Calculated properties

LAK on r²SCAN geometries gives a Zn atom (bonded to 4 O at 1.94 to 2.14 Å) (the higher in coupling of 2 such) in gallium zinc oxide (amorphous, 1 Ga per 1 Zn) (melt-quench model no. 4, without defects) (remark: such values missed their lab check; a learned potential made the glass) a ⁶⁷Zn quadrupole coupling constant (C_Q) of 18.6 MHz.
HSE06 on r²SCAN geometries predicts that a Zn atom (bonded to 4 O; 2.74 Å from the defect) at interstitial H (charge +1; as a hydroxyl; nearest metals Zn at 2.4 Å, Zn at 2.4 Å, Zn at 2.5 Å, In at 2.7 Å and Zn at 2.7 Å) in amorphous In-Zn oxide (In:Zn = 1:5) (remark: such values missed their lab check; a learned potential made the glass) has a ⁶⁷Zn quadrupole coupling constant (C_Q) of 13.0 MHz.